{"compound": "SrCaZn2Sn2", "space_group": "P3m1, trigonal", "system": "(11-20) surface plane, 7.0 Å thick layer", "method": "PET-OMAD-S (machine-learned potential)", "surface energy [J/m2]": 0.78}
{"compound": "ordered Mg0.8Zn0.2Se", "space_group": "I-4m2, tetragonal", "system": "(100) surface plane, 8.3 Å thick layer", "method": "mBEEF", "remark": "doubtful: it includes the strain energy of another functional's geometry", "surface energy [J/m2]": 0.48}
{"compound": "Fe4Ir", "space_group": "I4/m, tetragonal", "system": "(110) surface plane, 13.7 Å thick layer", "method": "HSE06", "remark": "doubtful: it includes the strain energy of another functional's geometry", "surface energy [J/m2]": 2.10}
{"compound": "Ir2Rh", "space_group": "I4/mmm", "system": "(100) surface, 5.4 Å film", "method": "LDA", "surface energy [J/m2]": 3.89}
{"compound": "MgLaAg2", "space_group": "P63/mmc, hexagonal", "system": "(10-10) surface plane, 12.5 Å thick layer", "method": "HSE06", "remark": "doubtful: it includes the strain energy of another functional's geometry", "surface energy [J/m2]": 1.05}
{"compound": "TbNi2P2", "space_group": "I4/mmm, tetragonal", "system": "(100) surface plane, 7.7 Å thick layer", "method": "PBEsol", "surface energy [J/m2]": 1.76}
{"compound": "MoPd3", "space_group": "R-3m", "system": "(11-20) surface, 11.0 Å film", "method": "HISS", "remark": "doubtful: it includes the strain energy of another functional's geometry", "surface energy [J/m2]": 1.69}
{"compound": "Ta4PtNi", "space_group": "P4/mcc", "system": "(101) surface, 5.9 Å film", "method": "r²SCAN+rVV10", "surface energy [J/m2]": 3.10}
{"compound": "ZrCoSi", "space_group": "Pnma, orthorhombic", "system": "(100) surface plane, 9.6 Å thick layer", "method": "PBEsol", "surface energy [J/m2]": 2.55}
{"compound": "Rh3CuGa4", "space_group": "I4/mmm, tetragonal", "system": "(100) surface plane, 8.0 Å thick layer", "method": "r²SCAN", "surface energy [J/m2]": 1.34}
{"compound": "ZrNbCGe", "space_group": "P-3m1, trigonal", "system": "(11-20) surface plane, 8.1 Å thick layer", "method": "HSE06", "remark": "doubtful: it includes the strain energy of another functional's geometry", "surface energy [J/m2]": 2.30}
{"compound": "In2AlPAs2", "space_group": "P-3m1, trigonal", "system": "(10-10) surface plane, 13.4 Å thick layer", "method": "r²SCAN+SOC", "remark": "doubtful: it includes the strain energy of another functional's geometry", "surface energy [J/m2]": 0.52}
{"compound": "CaMg2Y3", "space_group": "P4/mmm, tetragonal", "system": "(110) surface plane, 5.3 Å thick layer", "method": "PBEsol", "surface energy [J/m2]": 0.87}
{"compound": "Ti3AlO", "space_group": "Cmcm", "system": "(110) surface, 8.7 Å film", "method": "PBEsol", "surface energy [J/m2]": 2.32}
{"compound": "michenerite (PdBiTe)", "system": "(001) surface plane, 6.6 Å thick layer", "method": "r²SCAN+SOC", "remark": "doubtful: it includes the strain energy of another functional's geometry", "surface energy [J/m2]": 0.40}
{"compound": "TiTaW2", "space_group": "F-43m, cubic", "system": "(110) surface plane, 9.0 Å thick layer", "method": "N12", "remark": "doubtful: it includes the strain energy of another functional's geometry", "surface energy [J/m2]": 2.82}
{"compound": "TiNb", "space_group": "P4/nmm, tetragonal", "system": "(110) surface plane, 4.6 Å thick layer", "method": "PET-OMat-S (machine-learned potential)", "surface energy [J/m2]": 1.72}
{"compound": "K2MnH6", "space_group": "Fm-3m, cubic", "system": "(110) surface plane, 8.6 Å thick layer", "method": "r²SCAN+rVV10", "surface energy [J/m2]": 0.30}
{"compound": "lanthanum yttrium sulfide", "space_group": "P21/m, monoclinic", "system": "(001) surface plane, 15.6 Å thick layer", "method": "r²SCAN+SOC", "remark": "doubtful: it includes the strain energy of another functional's geometry", "surface energy [J/m2]": 0.67}
{"compound": "Ruddlesden-Popper distrontium titanate", "space_group": "I4/mmm, tetragonal", "system": "(100) surface plane, 9.7 Å thick layer", "method": "LDA", "remark": "doubtful: it includes the strain energy of another functional's geometry", "surface energy [J/m2]": 1.24}
{"compound": "Zr2PtGe", "space_group": "P21/m", "system": "(010) surface, 7.8 Å film", "method": "MACE-MPA-0 (machine-learned potential)", "surface energy [J/m2]": 1.63}
{"compound": "Hf4TaN4", "space_group": "I4/m", "system": "(001) surface, 9.1 Å film", "method": "PBEsol", "surface energy [J/m2]": 1.84}
{"compound": "CsNaCd2Sb2", "space_group": "P-3m1, trigonal", "system": "(11-20) surface plane, 12.1 Å thick layer", "method": "r²SCAN+D3(BJ)-ATM", "surface energy [J/m2]": 0.40}
{"compound": "PbBrI", "space_group": "Pnma", "system": "(001) surface, 10.6 Å film", "method": "rMS-RPBEl", "remark": "doubtful: it includes the strain energy of another functional's geometry", "surface energy [J/m2]": 0.11}
{"compound": "SrRhGa", "space_group": "P4/nmm, tetragonal", "system": "(100) surface plane, 17.4 Å thick layer", "method": "r²SCAN", "surface energy [J/m2]": 1.03}
{"compound": "La2AgSi3", "space_group": "P-6m2, hexagonal", "system": "(11-20) surface plane, 6.3 Å thick layer", "method": "PBEsol", "surface energy [J/m2]": 1.22}
{"compound": "Y4AgAl3", "space_group": "P4/mmm", "system": "(110) surface, 10.0 Å film", "method": "r²SCAN", "surface energy [J/m2]": 1.13}
{"compound": "Nb2Ir2In", "space_group": "P4/mbm, tetragonal", "system": "(101) surface plane, 9.6 Å thick layer", "method": "PET-OMAD-S (machine-learned potential)", "surface energy [J/m2]": 2.27}
{"compound": "FePt4Ni3", "space_group": "I4/mmm, tetragonal", "system": "(100) surface plane, 7.6 Å thick layer", "method": "PET-OMat-S (machine-learned potential)", "surface energy [J/m2]": 2.12}
{"compound": "ScIn2AlN4", "space_group": "R3m", "system": "(11-20) surface, 4.7 Å film", "method": "WC", "remark": "doubtful: it includes the strain energy of another functional's geometry", "surface energy [J/m2]": 2.32}
{"compound": "TiRu3P2", "space_group": "Pmc21, orthorhombic", "system": "(110) surface plane, 9.8 Å thick layer", "method": "r²SCAN+D3(BJ)-ATM", "surface energy [J/m2]": 2.57}
{"compound": "InGaAsSb", "space_group": "P4mm, tetragonal", "system": "(110) surface plane, 8.1 Å thick layer", "method": "MACE-MPA-0 (machine-learned potential)", "surface energy [J/m2]": 0.20}